{"formula": "Y3Ge4", "sg": "Cmcm", "xc": "r²SCAN+rVV10", "average volume per atom [Å3/atom]": 21.9}